surface-hydroxylated m-HfO2(001) (7.6 OH_br/nm²), surface O atom (bonded to H and 2 Hf; donating an H bond to O; 0.3 Å below the adsorbate-free surface's top heavy atom) beside reacted HBr (split into Br (on Hf) and H (on O)), surface concentration Γ = 0.95 nm⁻²
functional: r2SCAN on r2SCAN+rVV10 geometries
remark: other products may be lower
Bader charge on O in the ground state: -1.31 e
Bader charge on O in the core-hole state, including the charge of the hole: -0.83 e

La2O3(0001) (hexagonal phase, clean surface), surface O atom (bonded to 4 La; 0.8 Å below the adsorbate-free surface's top heavy atom) beside intact adsorbed acetic acid, surface concentration Γ = 0.83 nm⁻²
functional: r2SCAN on r2SCAN+rVV10 geometries
remark: at best metastable, as a reacted form is lower; a little less sure, as it converged slowly
Bader charge on O in the core-hole state, including the charge of the hole: -0.84 e

HfO4Zr (#7), gallium substitutional on hafnium complexed with a nitrogen substitutional on oxygen (GaHf–NO), polar o-phase, (001) planes stacked Hf/Zr/Hf/Zr, q = +2, O site with 2 × d(Hf–O) of 2.12–2.24 Å and 2 × d(Zr–O) of 2.15–2.26 Å
functional: DFT (r2SCAN)
QTAIM charge of a single O atom 3.0 Å away from the defect centre: -1.31 e
QTAIM charge of a single Hf atom 3.1 Å away from the defect centre: 2.64 e
average Bader charge of 2 O atoms 3.3 Å from the defect center: -1.35 e
QTAIM charge of a single Zr atom 3.3 Å away from the defect centre: 2.66 e
QTAIM charge of a single O atom 3.4 Å away from the defect centre: -1.35 e
QTAIM charge of a single Zr atom 3.6 Å away from the defect centre: 2.68 e

baddeleyite (O2Zr), chlorine substitutional on oxygen complexed with a lanthanum substitutional on zirconium (ClO–LaZr), charge state 0, at the O site coordinated by 3 Zr at 2.05–2.16 Å
functional: DFT (r2SCAN)
QTAIM charge of a single O atom 3.6 Å away from the defect centre: -1.31 e
QTAIM charge of a single O atom 3.8 Å away from the defect centre: -1.35 e
QTAIM charge of a single O atom 3.9 Å away from the defect centre: -1.30 e
QTAIM charge of a single Zr atom 4.2 Å away from the defect centre: 2.65 e
QTAIM charge of a single O atom 4.6 Å away from the defect centre: -1.35 e
QTAIM charge of a single O atom 4.9 Å away from the defect centre: -1.34 e

hydroxylated β-Ga2O3(010), with 5.8 terminal OH and 5.8 bridging OH per nm², surface O atom (bonded to 2 Ga, and to Zr of the adsorbate; 1.6 Å below the adsorbate-free surface's top heavy atom) beside the adsorbed product of the step O-H* + Zr(NMe2)4 → O-Zr(NMe2)3* + HNMe2, coverage 0.73 per nm²
functional: r2SCAN on r2SCAN+rVV10 geometries
remark: the product may have lower forms
Bader charge on O in the ground state: -1.31 e
Bader charge on O in the core-hole state, including the charge of the hole: -0.79 e

pristine (101) facet of anatase TiO2, O atom (bonded to C) of intact adsorbed CO, surface concentration Γ = 0.86 nm⁻²
functional: r2SCAN on r2SCAN+rVV10 geometries
Bader charge on O in the ground state: -1.11 e

α-cristobalite SiO2(101) with 4.9 single silanols per nm², O atom (in C4H10O2Sb; bonded to C and Sb) of the adsorbed product of the step O-H* + Sb(OEt)3 → O-Sb(OEt)2* + EtOH, coverage 0.61 per nm²
functional: r2SCAN on r2SCAN+rVV10 geometries
remark: the product may have lower forms
Bader charge on O in the ground state: -1.19 e